## CaYCuSe3 (space group Cmcm)
r2SCAN meta-GGA results
volume per atom: 23 A^3/atom